compound, case, method, remark, binding energy (positive if bound) relative to 4 separate atoms of interstitial H 8.5 Å into the Si (Fermi level at the VBM of Si) [eV]
silicon vacancy with 4 added hydrogen atoms near the interface of Si3N4 on silicon(001), distance from interface 1 into the Si: 3.8 Å, HSE, one site in one model; includes a wider rearrangement of the stack; not checked against measurements, 5.57